Simulation summary

Within DD-PBE0 on HSE06 geometries, interstitial H in wurtzite GaN (P63mc) (charge 0, spin 1/2, about C3v symmetry, nucleus: Ga with 4 N at 1.95 to 1.98 Å and 1 H at 2.05 Å, 2.05 Å from the atom with the most spin, mean of 3 alike) (remark: this charge is never the stable one) is found to have an e²qQ/h for ⁶⁹Ga of 5.49 MHz and a N↑ − N↓ in the atom's Voronoi cell of 0.000 electrons.